Simulation summary

SrSbS2I (P2_12_12_1) | r2SCAN+rVV10 | mean atomic volume 32.5 Å³/atom
KCrH3 (Pm-3m) | r2SCAN | mean atomic volume 11.7 Å³/atom
Hf3GeO8 (I-42m) | PBEsol | mean atomic volume 10.7 Å³/atom
CsZn2Cl5 (P31m) | r2SCAN+rVV10 | mean atomic volume 27.1 Å³/atom
Li2SrNi2Si2 (R-3m) | r2SCAN | mean atomic volume 17.0 Å³/atom
LiInSiSe4 (P2221) | r2SCAN+rVV10 | mean atomic volume 25.9 Å³/atom
Ti2MoC3 (P6_3/mmc) | r2SCAN | mean atomic volume 10.1 Å³/atom
Ti2PbC MAX phase | r2SCAN | mean atomic volume 15.6 Å³/atom